Calculated properties

When Cu3VS4 (P-43m) is measured, a = 5.38 Å (H2_4, diffraction). revTPSS predicts that sulvanite Cu3VS4 in P-43m has an a of 5.355 Å. In the lab, C2GeTi3 (P63/mmc) shows a highest zone-centre phonon of 664 cm⁻¹ (highest Raman-active mode, A1g, Raman spectroscopy). r2SCAN0 predicts that 312 MAX phase C2GeTi3 (remark: without LO-TO splitting) has a maximum zone-center phonon frequency (no LO-TO splitting) of 712 cm^-1. In the lab, C (Fd-3m) shows an electronic permittivity of 5.7 (diamond, square of refractive index). HSE06 predicts that carbon (C) in Fd-3m, no. 227 has a high-frequency dielectric constant of 5.58. In the lab, CsI (Pm-3m) shows a = 4.56 Å (CsCl type). HSE06 gives CsCl-type cesium iodide in Pm-3m, no. 221 an a of 4.641 Å.